DFT results

With DFT (PBEsol), we obtain for RuRhAl2 (space group P4/mmm) a volume per atom of 13 Å³/atom.